DFT-r2SCAN predicts that monoclinic K4(CO3)2·3H2O(11-1) (C2/c) has a surface energy of 0.37 J m⁻². DFT-r2SCAN gives tetragonal CaPd4As2(100) (P42/mnm) a surface energy of 1.14 J m⁻². DFT-r2SCAN predicts that orthorhombic V5GaC2(015) (Immm) has a surface energy of 2.81 J m⁻². DFT-r2SCAN predicts that cubic HfRuBi(311) (F-43m) has a surface energy of 1.14 J m⁻².